Computed values

tetragonal CuPdSrGe2 (I-4m2), 12 GPa; r2SCAN; lowest optical phonon at the zone centre (negative if imaginary) 64.88 cm⁻¹
monoclinic GaAl3GeSb2Te (Cm); r2SCAN+D3(BJ); mean electron mass 0.16 m_e
zinc-blende ZnO; PBEsol; bulk modulus 147 GPa; vs observed: ZnO (wurtzite, P63mc): bulk modulus = 139 GPa
orthorhombic ordered Hf0.5Zr0.5O2 (Cmmm); PBEsol (remark: without LO-TO splitting); top optical phonon 784 cm-1